Q: What does HSE12s+SOC give for ordered WTiS1.5Te2.5 (space group P3m1)?
A: The calculated band gap is 0.00 eV.

Task: estimate the LDA result for C2H6Br2SSe (space group P2_1/c).
Answer: calculated smallest direct gap 2.071 eV